Calculated properties

[r2SCAN] intermetallic Ta2Co3 in Fdd2: net moment = 0.00 μB per atom
[r²SCAN+rVV10] thallium lanthanum neptunium telluride Tl3LaNp2Te6 in C2/m: net moment = 0.00 μB per atom
[r²SCAN+U] YbMnO4 in I41/amd: net moment = 0.17 μB per atom
[r2SCAN] MnIr4CuGa2 in P4/mmm: net moment = 0.00 μB per atom